DFT results

When the reaction Ru(tmm)(CO)3 → Ru(tmm)(CO)2* + CO (Ru(tmm)(CO)3 = tricarbonyl(trimethylenemethane)ruthenium) at a full inhibitor layer of 3-hexyne (bound by hexyne + H* → C6H11*; 2.5 per nm²) on amorphous HfO2 with 6.7 OH/nm² (A = 1.19 nm² per cell) is calculated with r2SCAN+rVV10 (remark: not checked against measurements; one patch of a glass that a learned potential made; the separated products may be too high), the reaction energy from the separated reactants to the separated products is 2.16 eV.